DFT results

Formula & Symmetry & System & Theory & Remark & Result \\
\hline
4H-SiC & P63mc & S on C's site next to S on C's site, 4H polytype, charge 0, on the C site with 4 Si at 1.89 Å and the C site with 4 Si at 1.88 to 1.90 Å, atom: S with 4 Si at 2.12 to 2.43 Å, part of the defect & r²SCAN ΔSCF & such values missed their lab check, which had only other elements & S 2p XPS chemical shift vs. S on the C site (q = +2) -1.52 eV; S 2p BE shift due to initial-state effects, relative to the S-on-C defect at q = +2 -1.37 eV; final-state relaxation contribution to the S 2p BE shift (reference: S on the C sublattice at charge +2) -0.15 eV \\
monoclinic HfO$_{2}$ & - & nearest-neighbor W$_{\mathrm{Hf}}$–S$_{\mathrm{O}}$ pair, charge +2, on the O site with 3 Hf at 2.04 to 2.14 Å, atom: S with 1 W at 2.28 Å, 4 Hf at 2.43 to 3.21 Å and 7 O at 2.60 to 2.92 Å, part of the defect & r²SCAN ΔSCF & such values missed their lab check, which had only other elements & S 2p XPS chemical shift vs. S on the O site (q = 0) 1.03 eV; S 2p BE shift due to initial-state effects, relative to the S-on-O defect at q = 0 1.24 eV; final-state relaxation contribution to the S 2p BE shift (reference: S on the O sublattice at charge 0) -0.21 eV \\
amorphous HfO2 on monolayer WS2 & - & S atom (bonded to 3 W at 2.36 to 2.37 Å; 3.2 Å from the defect's centre; 1.4 Å into the monolayer WS2 from the other interface) at an S vacancy (charge 0; 1.5 Å into the monolayer WS2 from the interface) in a stack & PBEsol ΔSCF on HSE06+D3(BJ) geometries & atoms' shifts narrowly missed their lab check; one small model of the interface & S 2p CLS referenced to the mean line inside the monolayer WS$_{2}$ without the defect -0.18 eV; initial-state part of the S 2p shift (relative to the mean line inside the monolayer WS2 without the defect) -0.19 eV; final-state (screening) part of the S 2p shift (relative to the mean line inside the monolayer WS2 without the defect) 0.01 eV \\
amorphous HfO2 on monolayer MoS2 & - & S atom (bonded to 3 Hf at 2.48 to 3.02 Å; 0.6 Å from the defect's centre; 0.5 Å into the amorphous HfO2 from the interface) at an O vacancy (charge 0; 1.1 Å into the amorphous HfO2 from the interface) in a stack & r²SCAN ΔSCF on HSE06+D3(BJ) geometries & atoms' shifts narrowly missed their lab check; one small model of the interface; includes a wider rearrangement of the stack; atoms move off their sites; includes this model's interface dipole & S 2p CLS referenced to the mean line inside the monolayer MoS$_{2}$ without the defect -2.23 eV \\
β-Ga2O3 & C2/m & N on O's site next to S on O's site, charge -1, on the O site with 4 Ga at 1.87 to 2.07 Å and the O site with 3 Ga at 1.84 to 1.94 Å, atom: S with 3 Ga at 2.16 to 2.31 Å, part of the defect & HSE06 ΔSCF on r²SCAN geometries & such values missed their lab check, which had only other elements & S 2p XPS chemical shift vs. S on the O site (q = 0) -0.69 eV \\
diamond-cubic Ge & Fd-3m & B on Ge's site next to S on Ge's site, at the measured lattice, charge +1, atom: S with 3 Ge at 2.43 Å and 1 B at 3.10 Å, part of the defect & r²SCAN ΔSCF & such values missed their lab check, which had only other elements; one k-point can split like atoms by about 0.3 eV & S 2p XPS chemical shift vs. S on the Ge site (q = 0) 0.58 eV; S 2p BE shift due to initial-state effects, relative to the S-on-Ge defect at q = 0 0.57 eV; final-state relaxation contribution to the S 2p BE shift (reference: S on the Ge sublattice at charge 0) 0.01 eV \\
GaAs & - & nearest-neighbor Si$_{\mathrm{As}}$–S$_{\mathrm{As}}$ pair, charge 0, atom: S with 4 Ga at 2.46 to 2.54 Å, part of the defect & r²SCAN ΔSCF & such values missed their lab check, which had only other elements; one k-point can split like atoms by about 0.3 eV & S 2p XPS chemical shift vs. S on the As site (q = +1) -0.28 eV; S 2p BE shift due to initial-state effects, relative to the S-on-As defect at q = +1 -0.28 eV; final-state relaxation contribution to the S 2p BE shift (reference: S on the As sublattice at charge +1) 0.00 eV \\
2H-WS$_{2}$ & - & nearest-neighbor V$_{\mathrm{W}}$–Ta$_{\mathrm{W}}$ pair, 2H polytype, at the measured lattice, charge -1, atom: S with 1 W at 2.37 Å and 1 Ta at 2.40 Å, 2.4 Å from the defect & r²SCAN ΔSCF & such values missed their lab check, which had only other elements & ΔE$_{B}$(S 2p) relative to the perfect crystal -1.84 eV; S 2p initial-state CLS vs. defect-free bulk -1.49 eV; core-hole screening component of the sulfur 2p XPS chemical shift vs. the defect-free crystal -0.35 eV \\
monolayer MoS$_{2}$ capped with amorphous SiO$_{2}$ & - & S atom (bonded to 3 Mo at 2.35 to 2.36 Å; 1.0 Å from the defect's centre; 1.6 Å into the monolayer MoS2 from the interface) at an S vacancy (charge 0; 1.5 Å into the monolayer MoS2 from the interface) in a stack & PBEsol ΔSCF on HSE06+D3(BJ) geometries & atoms' shifts narrowly missed their lab check; one small model of the interface; includes a wider rearrangement of the stack; atoms move off their sites & S 2p CLS referenced to the mean line inside the monolayer MoS$_{2}$ without the defect -0.12 eV; initial-state part of the S 2p shift (relative to the mean line inside the monolayer MoS2 without the defect) -0.16 eV; final-state (screening) part of the S 2p shift (relative to the mean line inside the monolayer MoS2 without the defect) 0.04 eV \\
GaN & - & nearest-neighbor S$_{\mathrm{N}}$–P$_{\mathrm{N}}$ pair, charge +1, atom: S with 4 Ga at 2.23 to 2.27 Å, part of the defect & r²SCAN ΔSCF & such values missed their lab check, which had only other elements & S 2p XPS chemical shift vs. S on the N site (q = +1) -0.04 eV; S 2p BE shift due to initial-state effects, relative to the S-on-N defect at q = +1 0.00 eV; final-state relaxation contribution to the S 2p BE shift (reference: S on the N sublattice at charge +1) -0.04 eV \\